{"compound": "Pb2HfTiO6", "space_group": "I4mm", "system": "+1% biaxial strain in the (100) plane", "method": "PET-OMAD-S+D3(BJ) (machine-learned potential)", "energy relative to the unstrained cell [meV/atom]": 1.860, "mean in-plane stress, positive in tension [GPa]": 2.312}
{"compound": "TaVO5", "space_group": "Pmn21", "system": "+1.6% biaxial strain in the (010) plane, other dimensions held", "method": "PBE", "energy relative to the unstrained cell [meV/atom]": 7.980, "mean in-plane stress, positive in tension [GPa]": 5.718}
{"compound": "rhombohedral CdZn₄S₄Se", "space_group": "R3m", "system": "-1.2% uniaxial strain along [11-20]", "method": "Stillinger-Weber (force field)", "energy relative to the unstrained cell [meV/atom]": 0.857, "uniaxial stress, positive in tension [GPa]": -1.033}
{"compound": "Cs₂AgBiCl₆ double perovskite", "system": "-3.6% biaxial strain in the (111) plane, other dimensions held", "method": "CHGNet 0.3.0 (machine-learned potential)", "energy relative to the unstrained cell [meV/atom]": 12.60, "mean in-plane stress, positive in tension [GPa]": -1.940}
{"compound": "Hf5NbC6", "space_group": "C2/m", "system": "+1% biaxial strain in the (001) plane", "method": "r²SCAN", "remark": "doubtful", "energy relative to the unstrained cell [meV/atom]": 4.356}
{"compound": "orthorhombic LaTaO₄", "system": "-1.2% biaxial strain in the (001) plane", "method": "MACE-MPA-0 (machine-learned potential)", "energy relative to the unstrained cell [meV/atom]": 2.627, "mean in-plane stress, positive in tension [GPa]": -2.510}
{"compound": "hexagonal BiTeCl", "space_group": "P6₃mc", "system": "+2% biaxial strain in the (0001) plane", "method": "r2SCAN+rVV10", "energy relative to the unstrained cell [meV/atom]": 4.355, "mean in-plane stress, positive in tension [GPa]": 1.067}
{"compound": "monoclinic Y₂TaNbO₈", "space_group": "C2", "system": "-1.5% biaxial strain in the (100) plane", "method": "MACE-MPA-0 (machine-learned potential)", "energy relative to the unstrained cell [meV/atom]": 4.804, "mean in-plane stress, positive in tension [GPa]": -4.176}
{"compound": "cubic Cu₂O", "space_group": "Pn3̄m", "system": "-1.5% uniaxial strain along [111]", "method": "PBE", "energy relative to the unstrained cell [meV/atom]": -0.099, "uniaxial stress, positive in tension [GPa]": 0.058}
{"compound": "rhombohedral Mn₂ZrTiO₆", "space_group": "R3", "system": "+0.75% biaxial strain in the (0001) plane", "method": "SevenNet-0 (machine-learned potential)", "energy relative to the unstrained cell [meV/atom]": 1.175, "mean in-plane stress, positive in tension [GPa]": 2.070}
{"compound": "rutile SnO2", "space_group": "P42/mnm", "system": "+2% biaxial strain in the (001) plane, other dimensions held", "method": "PBE", "energy relative to the unstrained cell [meV/atom]": 9.479, "mean in-plane stress, positive in tension [GPa]": 6.088}
{"compound": "tetragonal KMgP", "space_group": "P4/nmm", "system": "-1.5% biaxial strain in the (110) plane", "method": "PET-OMat-S+D3(BJ) (machine-learned potential)", "energy relative to the unstrained cell [meV/atom]": 2.862, "mean in-plane stress, positive in tension [GPa]": -1.319}
{"compound": "trigonal Cd₄SSeTe₂", "space_group": "P3m1", "system": "-1% uniaxial strain along [0001]", "method": "Stillinger-Weber (force field)", "energy relative to the unstrained cell [meV/atom]": 0.706, "uniaxial stress, positive in tension [GPa]": -0.757}
{"compound": "GeSi4C4Sn", "space_group": "Imm2", "system": "-1.5% biaxial strain in the (001) plane", "method": "PBEsol", "remark": "doubtful", "energy relative to the unstrained cell [meV/atom]": 5.301}
{"compound": "graphite (C)", "space_group": "P63/mmc", "system": "+3.38% shear strain between [1-100] and [11-20]", "method": "rVV10", "energy relative to the unstrained cell [meV/atom]": 13.58, "shear stress [GPa]": 14.45}
{"compound": "orthorhombic SnGe₂SiO₈", "space_group": "Pmmm", "system": "+2% uniaxial strain along [010], other dimensions held", "method": "MACE-MPA-0+D3(BJ) (machine-learned potential)", "energy relative to the unstrained cell [meV/atom]": 5.659, "uniaxial stress, positive in tension [GPa]": 8.946}